DFT results

Task: estimate the PET-OMat-S (machine-learned potential) result for Au3BiInSb (space group Amm2).
Answer: speed of sound (shear waves, polycrystal) 0.941 km s⁻¹ and elastic-constant Debye temperature TD 109.3 K

Q: What does rVV10 give for P substituting for Si (next to 1 Si and 3 Te) in Si2Te2I (space group P-1) (1 in 12)?
A: The net spin magnetisation per cell is 1 μB and the highest spin magnetic moment among all atomic sites is 0.191 μB.